Simulation summary

| crystal | system | method | remark | binding energy (positive if bound) relative to a free H atom and a free Cl atom (charge +2 before and after) [eV] | binding energy (positive if bound) relative to a free H atom and a free Cl atom (charge +1 before and after) [eV] | binding energy (positive if bound) relative to a free H atom and a free Cl atom (charge 0 before and after) [eV] | binding energy (positive if bound) relative to a free H atom and a free Cl atom (Fermi level at the VBM of Si) [eV] | binding energy (positive if bound) relative to a free H atom and a free Cl atom (Fermi level at mid-gap of Si) [eV] | binding energy (positive if bound) relative to a free H atom and a free Cl atom (Fermi level at the CBM of Si) [eV] |
|---|---|---|---|---|---|---|---|---|---|
| a regular Si-Si bond with added H and Cl near the interface of SiO2 on Si(001) (model 2) | 1.9 Å into the Si from interface 1 | HISS | one site in one model; not checked against measurements | 4.39 | 4.53 | 4.70 | 4.70 | 4.70 | 4.70 |